compound	system	functional	remark	areal density of contacts from the film's Sc to the electrode's Hf [per nm²]	shortest length of contacts from the film's Sc to the electrode's Hf [Å]	mean length of contacts from the film's Sc to the electrode's Hf [Å]
WZ Al$_{0.75}$Sc$_{0.25}$N(0001) between (0001)-oriented hafnium plates with no voltage across them	8 cation planes thick, ordered alloy with zigzag chains of the rarer cation, hcp Hf strained to fit the film, single domain, at the interface that the polarization points away from	r²SCAN+rVV10	not checked against measurements; an interface reacted	8.4	2.96	3.00